Calculations on AcFeIO6 (space group P312) with DFT-r2SCAN yield a shortest I–O distance of 1.96 Å, a shortest Fe–O distance of 2.04 Å and a shortest Ac–O distance of 2.54 Å.

Calculations on ordered Rb0.5K1.5PdP (space group Pm) with r²SCAN+rVV10 yield a heat of formation of -0.5 eV/atom.

With DFT-r2SCAN, we obtain for Y6Fe2Al (space group Immm) an average Bader volume per Y atom of 22.1 Å^3, an average Bader volume per Fe atom of 28.7 Å^3 and an average Bader volume per Al atom of 42.7 Å^3.

Calculations on MgCuIn2 intermetallic (space group Cmcm) with DFT-r2SCAN yield a single-crystal elastic constant C44 of 32.5 GPa, a single-crystal elastic constant C55 of 44.8 GPa and a single-crystal elastic constant C66 of 13.9 GPa.

Calculations on SrHfRh2 intermetallic (space group P4/mmm) with DFT-r2SCAN yield a Vzz(Sr) of -9.50 ×10²¹ V/m², an electric field gradient asymmetry η at the strontium nucleus of 0.00, a Sr NQCC (absolute value) of 70.1 MHz, a highest ν_NQR(Sr) of 11.7 MHz, a Vzz(Hf) of 3.02 ×10²¹ V/m² and an electric field gradient asymmetry η at the hafnium nucleus of 0.00.

Calculations on Am(SO4)2·4H2O (space group Fddd) with r²SCAN+rVV10 yield an americium 6d occupation number per atom of 1.4, an Am 6d-band center vs. VBM (occupied states) of -4.47 eV, an americium 5f occupation number per atom of 5.7, an Am 5f-band center vs. VBM (occupied states) of -1.34 eV, a hydrogen 1s occupation number per atom of 0.4 and a H 1s-band center vs. VBM (occupied states) of -6.95 eV.

Calculations on LiBa4Mo2N7 (lithium barium molybdenum nitride) (space group P2/c) with DFT-r2SCAN yield a Vzz(Li) of 0.27 ×10²¹ V/m², an electric field gradient asymmetry η at the lithium nucleus of 0.34, a Li NQCC (absolute value) of 0.265 MHz and a highest ν_NQR(Li) of 0.135 MHz.

With DFT-r2SCAN, we obtain for ScNi2IrB (scandium nickel iridium boride) (space group P4/mmm) a volume scaling exponent of the magnetic moment of 3.95 and a modulus of hydrostatic compression of 195 GPa.

Calculations on F4MgO8V4 (space group P1) with r²SCAN+U yield a heat of formation of -2.6 eV/atom.

With DFT-r2SCAN, we obtain for TaMn2FeC (space group P4/mmm) a single-crystal elastic constant C11 of 470 GPa, a single-crystal elastic constant C12 of 160 GPa, a single-crystal elastic constant C13 of 89.5 GPa, a single-crystal elastic constant C33 of 388 GPa, a single-crystal elastic constant C44 of 125 GPa and a single-crystal elastic constant C66 of 140 GPa.

Calculations on LaCuS2 (lanthanum copper sulfide) (space group Pnma) with DFT-r2SCAN yield a S 3p-band center vs. VBM (occupied states) of -2.88 eV.

Calculations on TaV2B (tantalum vanadium boride) (space group Cmcm) with DFT-r2SCAN yield a tantalum 5d occupation number per atom of 4.0, a normalized first moment of the occupied Ta 5d projected density of states about EF of -2.06 eV, a vanadium 3d occupation number per atom of 3.9, a normalized first moment of the occupied V 3d projected density of states about EF of -1.60 eV, a boron 2p occupation number per atom of 2.8 and a normalized first moment of the occupied B 2p projected density of states about EF of -2.94 eV.

Calculations on C6H8AgBrN2 (space group P21/c) with r²SCAN+rVV10 shifted to the HSE06 gap yield a long-wavelength limit of the optical refractive index n∞ of 1.81, an ε∞ of 3.27, a RI at 589 nm of 1.85, a birefringence in the long-wavelength limit of 0.163, a birefringence Δn at 589 nm of 0.182 and an Abbe number (νd) of 25.

With r²SCAN+rVV10, we obtain for KMgZnCl5 (space group C2/c) a hole effective mass at 9° from [101] of 1.9 m_0, an effective mass of holes in the b direction of 7.2 m_0 and a hole effective mass at 13° from [10−1] of 10 m_0.

With DFT-r2SCAN, we obtain for Sc4InC2S (space group P-6m2) a mean imaginary part of the interband dielectric function from 800 to 2500 nm of 12.

With DFT-r2SCAN, we obtain for Bi4Ti3O12 (bismuth titanium oxide) (space group I4/mmm) a ρ_calc of 8.18 g/cm³. Experiment gives it a density of 7.96 g/cm³ (tetragonal).

Calculations on LiO8PtS2 (space group C2/m) with r²SCAN shifted to the HSE06 gap yield a n(589 nm) at 25° from c of 1.88, a n (E ∥ b, λ = 589 nm) of 1.96 and a refractive index n at 31° from [100] (λ = 589 nm) of 1.98.

With DFT-r2SCAN, we obtain for CuGdSSe2Sn (space group Cmcm) a magnitude of the Gd spin magnetic moment with spin-orbit coupling of 6.94 μ_B.

Calculations on Sc2MnRh3 intermetallic (space group P-3m1) with DFT-r2SCAN yield a volume scaling exponent of the magnetic moment of 0.37 and a modulus of hydrostatic compression of 157 GPa.

Calculations on WFe2Zn intermetallic (space group Fm-3m) with DFT-r2SCAN yield a σ_abs/V for a small spherical nanoparticle in water at λ = 400–700 nm of 9.8 μm²/μm³ and a σ_abs/V for a small spherical nanoparticle in water at λ = 700–1350 nm of 3.9 μm²/μm³.

Calculations on ZnInSnS4 (zinc indium tin sulfide) (space group Imma) with DFT-r2SCAN yield a zinc 3d occupation number per atom of 10, a normalized first moment of the occupied Zn 3d projected density of states about EF of -7.94 eV, an indium 5s occupation number per atom of 0.9, a normalized first moment of the occupied In 5s projected density of states about EF of -7.71 eV, an indium 5p occupation number per atom of 1.5 and a tin 5s occupation number per atom of 1.6.

Calculations on AsSeY (space group Pnma) with DFT-r2SCAN yield a fraction of incident sunlight absorbed by an opaque specimen of 56 %, a VLT (10 nm film) of 34 %, a hyperbolic bandwidth of 0.00 eV and a mean imaginary part of the interband dielectric function from 800 to 2500 nm of 16.

Calculations on ordered Ba0.5Sr0.5MgSn (space group P-3m1) with DFT-r2SCAN yield a maximum ρλ over the transport axes of 128 ×10⁻¹⁶ Ω m².

With DFT-r2SCAN, we obtain for Ca2MnP2 (calcium manganese phosphide) (space group Ibam) a mean local plus induced spin moment per Mn atom of 4.59 μ_B.